MnSbTe [P3m1], sheet, 1 layer; r²SCAN+rVV10 (remark: doubtful); work function: 4.86 eV
MgLaAu2Zn2 [P-3m1], (10-10) surface, 11.6 Å film; DFT (PBEsol); work function: 4.30 eV